Computed values

We ran GGA-PBEsol on beta-Co (-0.5% uniaxial strain along [110]) and found that its total magnetic moment per atom is 1.61 μ_B/atom. Experimentally, unstrained Co (fcc, Fm-3m) has a saturation moment per atom of 1.7 μB (bulk phase value).

We ran GGA-PBE on MnCoPd<sub>2</sub> (space group Pmmm) and found that its total magnetic moment per atom is 1.59 μ_B/atom.

We ran GGA-PBE on FeNiB<sub>2</sub> (space group I-4m2) (-2.4% biaxial strain in the (001) plane) and found that its total magnetic moment per atom is 0.31 μ_B/atom.

When LiScVO<sub>4</sub> (space group Imma) is calculated with PBE+U, the total magnetic moment per atom is 0.00 μ_B/atom.

We ran GGA-PBE on WReS<sub>3</sub>Se (space group P3m1) and found that its total magnetic moment per atom is 0.05 μ_B/atom.

When VSn2S6 (space group P-3m1) (-2% biaxial strain in the (0001) plane) is calculated with PBE+D3(BJ), the total magnetic moment per atom is 0.11 μ_B/atom.

We ran GGA-PBE on HfTi<sub>2</sub>VSe<sub>8</sub> (space group Pmmm) and found that its total magnetic moment per atom is 0.09 μ_B/atom.

We ran GGA-PBE on Sc<sub>2</sub>MnIr<sub>5</sub>B<sub>2</sub> (space group P4/mbm) and found that its total magnetic moment per atom is 0.00 μ_B/atom. As measured, Sc2MnIr5B2 (P4/mbm) has a saturation moment per atom of 0.12 μB (approximate).

When Pd<sub>3</sub>PtNi<sub>8</sub> (space group C2/m) is calculated with GGA-PBE, the total magnetic moment per atom is 0.54 μ_B/atom.

When MoVP2I2 (space group P-6m2) is calculated with LDA+U, the total magnetic moment per atom is 0.50 μ_B/atom.

We ran GGA-PBE on Mn<sub>3</sub>SnN (space group R-3m) and found that its total magnetic moment per atom is 0.00 μ_B/atom. As measured, Mn3SnN (perovskite, Pm-3m) has a saturation moment per atom of 0.396 μB (ferromagnetic, per Mn atom).

We ran GGA-PBE on LuNiFeO<sub>4</sub> (space group R3m) (-3% biaxial strain in the (0001) plane, other dimensions held) and found that its total magnetic moment per atom is 0.68 μ_B/atom.

We ran BLYP on TiCr<sub>2</sub>Ge<sub>6</sub> (space group C222) (-4.5% biaxial strain in the (001) plane, other dimensions held) and found that its total magnetic moment per atom is 0.22 μ_B/atom.

We ran LDA on FePS<sub>3</sub> (space group C2/m) (+1.5% biaxial strain in the (001) plane) and found that its total magnetic moment per atom is 0.80 μ_B/atom.

When Mn<sub>2</sub>Cu<sub>3</sub> (space group C2/m) (+3% biaxial strain in the (001) plane) is calculated with TPSS, the total magnetic moment per atom is 1.38 μ_B/atom.

We ran LDA on ilmenite-type MnSnO3 (space group R-3) (-0.75% biaxial strain in the (0001) plane) and found that its total magnetic moment per atom is 0.00 μ_B/atom.